DFT results

gaseous SiBr(OMe), name: bromo(methoxo)silicon; ωB97M-V without VV10//ωB97X-D3(BJ); dipole moment: 1.86 D
gaseous OsO4; ωB97X-D3(BJ); dipole moment: 0.00 D
gaseous NbCl4Br; PBE0-D3(BJ); dipole moment: 0.31 D; HOMO energy: -8.77 eV; computed HOMO-LUMO gap: 4.49 eV; zero-point energy: 16.5 kJ/mol; standard entropy at 298 K: 413 J/(mol K); harmonic wavenumber of the strongest infrared band: 402 cm-1
an isolated pair of neutral Sc and Mo atoms, lowest electronic state found, positive if the Mo end is positive; scalar-relativistic r2SCAN; dipole moment (1.2 Å apart): 0.40 D; dipole moment (1.3 Å apart): -0.23 D; dipole moment (1.4 Å apart): -0.83 D; dipole moment (1.5 Å apart): -1.35 D; dipole moment (1.6 Å apart): -1.78 D; dipole moment (1.8 Å apart): -2.42 D
gaseous TiCp(OiPr)3; PBE0-D3(BJ); dipole moment: 1.15 D; HOMO energy: -6.84 eV; computed HOMO-LUMO gap: 6.13 eV; zero-point energy: 996.0 kJ/mol; standard entropy at 298 K: 658 J/(mol K); harmonic wavenumber of the strongest infrared band: 1193 cm-1
gaseous CoF(OH), name: fluoro(hydroxo)cobalt; ωB97M-V without VV10//ωB97X-D3(BJ); dipole moment: 2.23 D
gaseous Nb(NtBu)(NH2)3; PBE0-D3(BJ); dipole moment: 0.72 D; HOMO energy: -6.55 eV; computed HOMO-LUMO gap: 6.13 eV; zero-point energy: 527.7 kJ/mol; standard entropy at 298 K: 489 J/(mol K); harmonic wavenumber of the strongest infrared band: 1330 cm-1
gaseous MoO(acac)2, acac: acetylacetonate; ωB97X-D3(BJ); dipole moment: 3.52 D